Formula & Space group & Method & a-axis length [Å] & b [Å] & c [Å] & ∠(a, c) of the conventional cell [deg] \\
\hline
ordered GaP₀.₁₂₅As₀.₇₅Sb₀.₁₂₅ & Cm & r2SCAN & 26.41 & 4.033 & 6.978 & 95.01 \\